Computed values

## (010)-oriented MgCdZn$_2$O$_4$ surface (Amm2), film thickness 4.0 Å
revPBE results
remark: doubtful: it includes the strain energy of another functional's geometry
specific surface energy: 2.24 J/m^2

## anti-CdI2-type Ti2O (P-3m1), (10-10) surface, 5.2 Å film
LDA results
E$_{vac}$ − E$_F$: 3.39 eV

## calcite calcium carbonate
PBEsol results
cell parameter a: 5.007 angstrom
length of lattice vector c: 16.86 angstrom
density: 2.725 g/cm3
mean distance to the closest neighbouring atom: 1.506 angstrom
average distance between Ca and its 6 nearest neighbours: 2.350 angstrom
expt.: a = 4.98, c = 17.02 Å (calcite), density = 2.71 g/cm³ (calcite, at STP)

## titanium orthosilicate (TiSiO$_4$) (P2$_1$), (001) surface plane, film thickness 4.8 Å
rSCAN results
electron affinity χ: 5.35 eV

## Si$_5$GeSn$_4$ (Cm)
MACE-MPA-0 (machine-learned potential) results
Voigt–Reuss–Hill shear modulus: 25.40 GPa
E$_{VRH}$: 66.99 GPa
Poisson's ratio (Voigt–Reuss–Hill average): 0.319
empirical Vickers hardness estimate: 3.835 GPa

## MgCd$_4$ZnSe$_6$ (Pm)
revTPSS results
remark: doubtful: it includes the strain energy of another functional's geometry
heat of formation: -0.66 eV atom⁻¹

## GaAl$_2$As$_3$ (P3m1), neutral V$_{\mathrm{As}}$ center (next to 3 Al and 1 Ga), 24 atoms/cell
PBE results
remark: doubtful: the moment doesn't fit the electron count, so bands are partly filled on this k-mesh
total magnetization of the cell: 0.817 μB
largest local spin magnetic moment μ$_{spin}$: 0.046 μB

## (001)-oriented MoCrSi$_2$ surface (P2$_1$), film thickness 14.1 Å
LDA results
calculated electronic band gap: 0.00 eV

## C15 ZrZn$_2$ (Fd$\bar{3}$m), Ta$_{\mathrm{Zr}}$ center, substitution level 1/8
PBE results
energy of substitution: 0.77 eV

## Al2NP (P3m1), O substituting for N, 1 in 9
LDA results
cell parameter a: 3.474 angstrom
length of lattice vector c: 5.680 angstrom
⟨d⟩ from the doped site to its 4 NNs: 2.157 angstrom
relative variation of the volume per atom: 1.679 %

## Ga$_3$BP$_4$ (R3m)
PET-OMAD-S (machine-learned potential) results
K$_0$: 94 GPa

## TaWS$_4$ (P$\bar{6}$m2), Nb$_{\mathrm{Ta}}$ center, substitution level 1/4
rev-vdW-DF2 results
cell parameter a: 3.244 angstrom
length of lattice vector c: 12.27 angstrom
⟨d⟩ from the doped site to its 6 NNs: 2.464 angstrom
relative variation of the volume per atom: -0.094 %

## (110)-oriented K$_2$MgMnF$_6$ surface (C2/m), film thickness 12.4 Å
r2SCAN results
VBM depth below vacuum: 3.96 eV

## MoSTe (Cm)
LDA results
calculated electronic band gap: 0.73 eV

## NiCu (C2/m), (001) surface, 4.2 Å film
MACE-MPA-0 (machine-learned potential) results
specific surface energy: 1.64 J/m^2

## In$_2$Ga$_3$AlP$_6$ (Cm), Cd$_{\mathrm{In}}$ center (site 2 of 2), 16.7% Cd doping
PBE results
remark: doubtful
total magnetization of the cell: 0.354 μB
largest local spin magnetic moment μ$_{spin}$: 0.038 μB